DFT results

When hexagonal Zn3Ni2PtZr3 in No. 189 is calculated with PBEsol, the bulk modulus K is 152 GPa.

We ran SevenNet-0 (machine-learned potential) on hexagonal Mn3Hf2Ge in No. 194 (remark: doubtful: the cell is unstable against strain in DFT) and found that its bulk modulus K is 143 GPa.

We ran PBEsol on monoclinic Zn2Hg2CdTe5 in No. 5 and found that its bulk modulus K is 45 GPa.

We ran SevenNet-l3i5 (machine-learned potential) on TaIrCuNi3 in R3m and found that its bulk modulus K is 202 GPa.

When rhombohedral Hg2Cd3S2Te3 in No. 160 is calculated with PET-OMat-S (machine-learned potential), the bulk modulus K is 38 GPa.

We ran PET-OMAD-S (machine-learned potential) on monoclinic InAl3Ga4As4Sb4 in No. 8 and found that its bulk modulus K is 49 GPa.

When tetragonal HgZnPd12Fe2 in No. 139 is calculated with PET-OMat-S (machine-learned potential), the bulk modulus K is 146 GPa.

We ran EAM (force field) on TiTaMoCo in F-43m and found that its bulk modulus K is 162 GPa.